Calculated properties

MgSnSSe, freestanding sheet, +2.25% in-plane biaxial strain by r2SCAN -> effective mass of electrons 0.23 m₀
AlGaBP3 (space group Imm2), keeping the InAlBP3 lattice by PBEsol -> effective mass of electrons 0.36 m₀
Si2H7NS (space group Cc) by HSE06 -> effective mass of electrons 0.68 m₀
β-oxygen (O), biaxial ε_∥ = -1%, (0001) plane by rVV10 -> effective mass of electrons 2.92 m₀
β-krypton(II) fluoride, at p = 2 GPa by r2SCAN+rVV10 -> effective mass of electrons 0.92 m₀
Al4BP5 (space group R3m) by r2SCAN+SOC -> effective mass of electrons 0.21 m₀
Cd2MgF6 (space group P-31m) by mTASK -> effective mass of electrons 0.58 m₀
Mg4CsSbAs2 (space group P4/mmm), biaxial ε_∥ = +1%, (100) plane by HSE06 -> effective mass of electrons 0.22 m₀
SnTiZrPb3O9 (space group Cm), biaxial ε_∥ = -1%, (010) plane by mBJ (remark: doubtful) -> effective mass of electrons 2.24 m₀
LaCsS2 (space group R-3m), biaxial ε_∥ = +1.6%, (11-20) plane by r2SCAN (remark: doubtful) -> effective mass of electrons 0.59 m₀
SrGeF (space group R-3m) by LDA -> effective mass of electrons 0.08 m₀
CdCu2GeSe3Te (space group Cm) by TASK -> effective mass of electrons 0.08 m₀
CsYHgSe3 (space group Cmcm), +1.5% uniaxial strain along [010] by PBEsol -> effective mass of electrons 0.21 m₀
W2Ca6N6O (space group R-3), at p = 9 GPa by mTASK -> effective mass of electrons 1.29 m₀
C16H6S6 (space group C2/c), at p = 3 GPa by optB88-vdW -> effective mass of electrons 2.23 m₀
Ac2HfN2S2 (space group I4/mmm), +3% uniaxial strain along [001] by PBEsol -> effective mass of electrons 0.41 m₀